{"compound": "Cu1 Pd1 Ti4", "space_group": "#65", "method": "DFT-r2SCAN", "remark": "metallic, and in good metals electrons carry most of the heat", "Pugh's ratio B/G": 2.65, "vl [km/s]": 5.78, "sound velocity vT (shear mode) [km/s]": 2.89, "average acoustic velocity [km/s]": 3.25, "θD [K]": 386, "minimal lattice thermal conductivity (k_min) [W/(m·K)]": 1.0}